Calculated properties

DFT (r2SCAN) run on AlNbO4 (aluminum niobate) (Cmmm, No. 65), Mo substituting for Nb, doped at 1 in 4, biaxially strained by +2% in the (001) plane (tetragonal {001}) finished: cell spin magnetic moment = 1 μB, largest on-site spin moment = 0.703 μB
DFT-PBE run on HfZrO4 (P-4m2), F substituting for O (next to 2 Zr), 25% F (remark: doubtful) finished: cell spin magnetic moment = 0.102 μB, largest on-site spin moment = 0.038 μB
SCC-DFTB+LJ (tight binding) run on C (carbon), N substitutional in a sheet, doped with 5.56% nitrogen (remark: doubtful: the moment doesn't fit the electron count, so bands are partly filled on this k-mesh) finished: cell spin magnetic moment = 0.555 μB, largest on-site spin moment = 0.086 μB
mBJ run on KO4I (I41/a), neutral Cu interstitial, 24-atom cell finished: cell spin magnetic moment = 1 μB, largest on-site spin moment = 0.739 μB
HSE06+D3(BJ) run on GaAl2PAs2 (P3m1), Si substituting for As (next to 4 Al), 1 in 8 (remark: doubtful) finished: cell spin magnetic moment = 0.000 μB, largest on-site spin moment = 0.000 μB
DFT-PBEsol run on Sc2O2S (scandium oxysulfide) (P63/mmc, No. 194), Sn substituting for Sc, 1 in every 12 substituted (remark: doubtful) finished: cell spin magnetic moment = 0.095 μB, largest on-site spin moment = 0.030 μB
DFT (r2SCAN) run on PtSn2S4Se2, P substituting for Se in a sheet, 1 in every 6 substituted finished: cell spin magnetic moment = 1 μB, largest on-site spin moment = 0.298 μB
DFT (LDA) run on Sn3TiO8 (C222, No. 21), neutral interstitial F atom, simulation box of 36 atoms finished: cell spin magnetic moment = 1 μB, largest on-site spin moment = 0.661 μB
DFT-PBE run on AgMnPO4 (silver manganese phosphate) (P-1, No. 2), Sn substituting for P (site 1 of 2), 1 in every 4 substituted finished: cell spin magnetic moment = 18.99 μB, largest on-site spin moment = 4.489 μB
DFT-PBEsol run on cotunnite (lead chloride), Au substituting for Pb, 1 in every 8 substituted finished: cell spin magnetic moment = 0.999 μB, largest on-site spin moment = 0.406 μB
DFT-PBE run on Tl2SiF6 (thallium hexafluorosilicate) (Fm-3m, No. 225), Pb substituting for Tl, 1 in every 8 substituted finished: cell spin magnetic moment = 1 μB, largest on-site spin moment = 0.213 μB
DFT-PBE run on AlInYN3 (P3m1, No. 156), Si substituting for N (next to 3 Al and 3 Y), 1 in every 12 substituted (remark: doubtful: the moment doesn't fit the electron count, so bands are partly filled on this k-mesh) finished: cell spin magnetic moment = 0.867 μB, largest on-site spin moment = 0.120 μB